Calculated properties

Within PET-OMAD-S (machine-learned potential), Zr$_4$AlSiC$_2$ (Pm, no. 6) (20 GPa) is found to have a volume per atom of 14 Å3/atom.